Simulation summary

transition-state theory on optB88-vdW//r2SCAN+rVV10 (no better than guessing on published processes) gives the initial uptake of tricarbonyl(trimethylenemethane)ruthenium after the inhibitor acetylacetone (enol) (100 Pa; a full layer wherever it stays) on bare Ru(0001) versus AlN(0001), with NH2 on three in four of the top Al atoms and NH3 on the rest (precursor at 10 Pa) (remark: r2SCAN+rVV10 missed its lab check on sticking probabilities; first steps on ideal surfaces, not a film's selectivity; this approach missed its lab check on selectivity; uptake on AlN may be too low; uptake on Ru(0001) is rough) a log10 of the uptake rate ratio of Ru(0001) to AlN at 150 °C of 7.6, a log10 of the uptake rate ratio of Ru(0001) to AlN at 250 °C of 5.9 and a log10 of the uptake rate ratio of Ru(0001) to AlN at 350 °C of 4.8.